According to PET-OMat-S (machine-learned potential), the (10-10) surface of CeCuAl [P-62m] (5.9 Å thick film) has a surface energy of 0.94 J/m².
At the PET-OMAD-S (machine-learned potential) level, the (010) surface of Ag7Cu3 [Amm2] (7.9 Å thick film) shows a surface energy of 1.23 J/m².
At the HSE level, the (110) surface of Mg4ZnSn3 [P4/mmm] (9.1 Å thick film) (remark: doubtful: it includes the strain energy of another functional's geometry) shows a surface energy of 0.55 J/m².
According to HSE, the (100) surface of Cd2HgTe3 [Pmn21] (4.6 Å thick film) has a surface energy of 0.15 J/m².